DFT results

With r2SCAN meta-GGA, we obtain for the (010) facet of AuAg5Zn6 (space group No. 65) (19.7-Å-thick slab) a surface energy per unit area of 0.99 J m-2. With optB88-vdW, we obtain for Co_Mn in La2MnAuN (space group No. 123) (x_Co = 25%) (remark: doubtful) a density of states within about 0.4 eV of the Fermi energy of 0.885 states/eV per atom, a spin polarization near E_F of -15.18 %, a M_tot per cell of 4.41 μ_B and a maximum atom-resolved spin moment of 2.494 μ_B. Calculations on the (11-20) facet of ordered Mg0.4Cd0.6Se0.2Te0.8 (space group No. 160) (4.5-Å-thick slab) with r2SCAN meta-GGA yield an E_vac − E_CBM of 3.22 eV. Calculations on Co5NiAl6 (space group No. 10) with DFT (PBEsol) yield a formation enthalpy of -0.63 eV per atom. Calculations on the (010) surface of Rb2AgTaS4 (space group Fddd) (6.8 Å film) with r²SCAN+SOC (remark: doubtful: it includes the strain energy of another functional's geometry) yield a surface energy per unit area of 0.19 J m-2. Calculations on the (110) facet of Pd5Cu4 (space group No. 139) (22.7-Å-thick slab) with vdW-DF3-opt2 yield a work function of 5.32 eV. Calculations on Sn_Sc (15-fold site) in Sc5Si3 (space group No. 193) (on 1 of 20 sublattice sites) with DFT-LDA yield a density of states within about 0.4 eV of the Fermi energy of 0.680 states/eV per atom. Calculations on Co2RuNiCu3 (space group No. 38) with SevenNet-0 (machine-learned potential) yield a formation enthalpy of 0.11 eV per atom. With DFT-LDA, we obtain for Nb2CoRh (space group No. 12) a density of states within about 0.4 eV of the Fermi energy of 1.074 states/eV per atom. With BEEF-vdW, we obtain for Li_Fe (8-fold site) in Fe5Si3 (space group No. 193) (x_Li = 10%) a density of states within about 0.4 eV of the Fermi energy of 0.764 states/eV per atom, a spin polarization near E_F of -27.42 %, a M_tot per cell of 11.61 μ_B and a maximum atom-resolved spin moment of 1.610 μ_B. Calculations on Al substituting for Ge (3-fold site) in Ge2SbSe3 (space group P-1) (1 in 12) with HSE06 hybrid DFT yield a density of states within about 0.4 eV of the Fermi energy of 0.172 states/eV per atom. Calculations on the (11-20) surface of InGa2B2P5 (space group R3m) (7.3 Å film) with HSE06 hybrid DFT yield a computed energy band gap of 1.35 eV. With HSE06 hybrid DFT, we obtain for ordered Sn0.2Si0.8 (space group No. 15) a computed largest E_g near the Fermi energy of 0.556 eV and a computed energy of the lowest unoccupied state relative to the highest occupied state of 0.556 eV. Calculations on the (100) facet of Pt2Pd2Sn (space group No. 12) (9.4-Å-thick slab) with rev-vdW-DF2 yield a density of states within about 0.2 eV of the Fermi energy of 0.742 states/eV per atom. Calculations on neutral Al_Ir in Ir2Cu3Al5 (space group No. 12) (30-atom supercell) with HSE06 hybrid DFT yield a density of states within about 0.4 eV of the Fermi energy of 0.220 states/eV per atom. Calculations on Cu4CrFeSi2Se8 (space group No. 38) with SOGGA11 yield a computed energy band gap of 0.00 eV.